compound	space group	system	method	surface energy [J/m2]
monoclinic Pb₂Si₃C₅ (100)	C2, #5	3.7 Å thin film	PBE	1.23